At the HSEsol level, a (110) slab of LaYAgZn [F-43m, cubic] (t_film = 10.3 Å) (remark: doubtful: it includes the strain energy of another functional's geometry) shows a surface energy of 1.0 J/m².
At the DFT-r2SCAN level, a (100) slab of Hf₂Te [C2/m, monoclinic] (t_film = 22.6 Å) shows a surface energy of 0.9 J/m².
At the DFT-r2SCAN level, a (100) slab of ZrAg₂ [I4/mmm, tetragonal] (t_film = 3.5 Å) shows a surface energy of 1.6 J/m².
According to SevenNet-0 (machine-learned potential), a (110) slab of L10 FeNi [P4/mmm, tetragonal] (t_film = 3.5 Å) has a surface energy of 1.8 J/m².
According to DFT-PBEsol, the (110) surface of AgZn2Ga [P4/mmm] (9.6 Å film) has a surface energy of 0.5 J/m².
At the r2SCAN+D4 level, a (100) slab of CdZn₂SSe₂ [I-4m2, tetragonal] (t_film = 8.0 Å) shows a surface energy of 0.5 J/m².
According to PET-MAD-S 1.6 (machine-learned potential), a (10-10) slab of La₂Cu₃Si [P6₃/mmc, hexagonal] (t_film = 4.8 Å) has a surface energy of 1.0 J/m².
According to DFT-HSE06, a (0001) slab of MoGe₂ (molybdenum digermanide) [P6₂22, hexagonal] (t_film = 11.2 Å) (remark: doubtful: it includes the strain energy of another functional's geometry) has a surface energy of 1.6 J/m².
According to DFT-r2SCAN, the (11-20) surface of Sc5C [R-3m] (6.5 Å film) has a surface energy of 1.5 J/m².
At the PET-OMAD-S (machine-learned potential) level, a (110) slab of CaLaAuZn [F-43m, cubic] (t_film = 10.3 Å) shows a surface energy of 0.7 J/m².
According to DFT-r2SCAN, the (11-20) surface of SnGe4S3Te2 [R3m] (4.0 Å film) (remark: doubtful: it includes the strain energy of another functional's geometry) has a surface energy of 0.1 J/m².
At the PET-MAD-S 1.6 (machine-learned potential) level, a (11-20) slab of HfTiPd₄Al₂ [P-6m2, hexagonal] (t_film = 4.2 Å) shows a surface energy of 1.8 J/m².
At the DFT-HSE06 level, a (110) slab of ordered CoGe₀.₂Si₀.₈ [P4/m, tetragonal] (t_film = 13.6 Å) (remark: doubtful: it includes the strain energy of another functional's geometry) shows a surface energy of 0.8 J/m².
According to DFT-HSE06, a (010) slab of Sr₆N₂OF₃ [C2/m, monoclinic] (t_film = 11.1 Å) (remark: doubtful: it includes the strain energy of another functional's geometry) has a surface energy of 0.6 J/m².
At the DFT-r2SCAN level, a (11-20) slab of TiCrC [R3m, rhombohedral] (t_film = 7.4 Å) shows a surface energy of 3.0 J/m².
According to DFT-HSE06, a (010) slab of CaMg₅Pt₆ [Cmmm, orthorhombic] (t_film = 12.7 Å) (remark: doubtful: it includes the strain energy of another functional's geometry) has a surface energy of 1.5 J/m².